First-principles data

1. IrSiSe3 (space group R-3, no. 148): rev-vdW-DF2 total magnetic moment per atom 0.00 μB/atom